Calculated properties

PBE run on alpha-quartz silica, (0001) face, 11.0 Å thick finished: CBM depth below vacuum = 4.8 eV [measured: SiO2 (phase not stated): electron affinity 0.9 eV]
LDA run on FLi2 (#164) finished: calculated E_g = 0.0 eV
LDA run on GeSSe (#156), neutral S interstitial, 24-atom supercell, elemental reference states (remark: doubtful: it includes the strain energy of another functional's geometry) finished: E_form = 0.3 eV
PBEsol run on CN2Nb4Ta2 (#5) finished: N(E) within ~0.4 eV of E_F = 0.353 states/eV per atom
r2SCAN run on Bi2InTl (#51), Mg atom occupying an In lattice site, 25% Mg doping finished: lattice parameter a = 4.947 Å, unit cell dimension b = 5.029 Å, c lattice constant = 9.941 Å, mean dopant–neighbour distance over the 12 closest atoms = 3.451 Å, ΔV_atom/V_atom = -1.765 %
EAM (force field) run on AgCu2 (P-3m1), (10-10) surface, 4.7 Å film finished: specific surface energy = 1.2 J/m^2
HSE06 run on Lu2O3 (lutetium oxide), (0001) film, slab thickness of about 12 Å finished: valence band maximum below the vacuum level = 7.7 eV
PBEsol run on TiS2 (titanium disulfide) (#122), (110) face, 5.7 Å thick (remark: doubtful: the cells may differ in a second way, such as a distortion that only some of them made, so their differences needn't come from the stated change) finished: nearest-neighbor distance averaged over all atoms = 2.282 Å, geometric slab thickness excluding atomic radii = 3.166 Å, shortest interatomic distance = 2.279 Å
rVV10 run on MoS4V (#2) finished: lattice parameter a = 3.245 Å, unit cell dimension b = 5.624 Å, c lattice constant = 6.742 Å, density = 4.235 g cm⁻³, nearest-neighbor distance averaged over all atoms = 2.394 Å, mean interatomic distance between vanadium and its 6 nearest neighbouring atoms = 2.386 Å
MACE-MPA-0 (machine-learned potential) run on wurtzite MgTe (P63mc), neutral Te vacancy, 36-atom cell, Te-rich finished: E_form = 3.7 eV
PBEsol run on TiN (I4/mmm), neutral Ti vacancy, under -1% of biaxial strain in the (001) plane, 32-atom cell, N-rich finished: E_form = -0.1 eV
HSE06 run on BiSSbTe2 (#160), sheet, 1-layer finished: calculated E_g = 1.3 eV